DFT results

Q: What does PBE+U give for monoclinic Sn3Mn5Li4O16 (space group Cm, monoclinic)?
A: The energy of formation is -2.1 eV per atom.